First-principles data

Crystal; Space group; Theory; Result
Ti5C4N; Immm; r2SCAN; "ε2^inter(3 eV) 17; ε2^inter(5 eV) 11"
Ni3OF5; Amm2; r2SCAN+U shifted to the HSE06 gap; "index of refraction for a-polarized light (589 nm) 1.77; index of refraction along b at a wavelength of 589 nm 1.62; nc(589 nm) 1.85"
LaAu2Al2; P4/nmm; r2SCAN; D(EF) with spin-orbit interaction 0.52 per eV per atom
Ca4Hg3Sb; I4/mmm; r2SCAN; average volume per atom 27 Å^3/atom
Li2Mg2US6; C2/m; r2SCAN; "energy above the convex hull 62 meV per atom; crystal binding energy relative to isolated atoms 4.21 eV per atom; D_calc 3.75 g/cm3; DFT+SOC formation energy -1.525 eV per atom"
Sr2Zn4InGa3; P-4m2; r2SCAN; "Ga 4s PDOS per atom integrated over occupied states 1.5; occupied Ga 4s band center relative to the Fermi level -6.19 eV; Ga 4p PDOS per atom integrated over occupied states 3.2; occupied Ga 4p band center relative to the Fermi level -2.28 eV"
LiVHP2O7; P-1; r2SCAN+U; effective mass of electrons 0.57 m_e
LaSbO3; P2_1/m; r2SCAN+rVV10; "b-axis electron effective mass 0.77 m_e; electron effective mass at 12° from the normal to the bc plane 1.1 m_e; me* (12° from [001]) 4.7 m_e"